Simulation summary

## C2N2Te in Cmce
rVV10 results
V/N: 21.8 Å3/atom